Simulation summary

Compound & Case & Method & Remark & ⁷¹Ga C_Q [MHz] & Quadrupolar asymmetry parameter η$_Q$ \\
\hline
amorphous InGaZnO$_4$ generated with a cooling rate of 270 K/ps & Ga atom (bonded to 4 O; 3.88 Å from the defect) at interstitial H (charge -1; as a hydroxyl; nearest metals Zn at 2.4 Å, Zn at 2.4 Å, In at 2.5 Å, Ga at 2.6 Å and In at 2.6 Å) & r2SCAN meta-GGA & such values missed their lab check; a learned potential made the glass; metals trap two of the electrons, and in HSE06 such forms are almost never as stable as charge +1 & -22.6 & 0.39 \\